Simulation summary

Q: What does LDA give for C substituting for P in B2NP in R3m (1 in 7)?
A: The substitution energy is -0.92 eV.

Task: estimate the MS2 result for Al substituting for Si (next to 1 Ge and 3 Si) in GeSi3 in P3m1 (1 in 27) (remark: doubtful: it includes the strain energy of another functional's geometry).
Answer: substitution energy 0.68 eV